With HISS, we obtain for tetragonal Pd5SiSn (P4/mmm, no. 123) an electronic density of states near the Fermi level (within about 0.4 eV) of 0.156 states/eV per atom. Calculations on trigonal Mg3Pd2PtY3 (P31m, no. 157) with MS0 yield an electronic density of states near the Fermi level (within about 0.4 eV) of 0.695 states/eV per atom.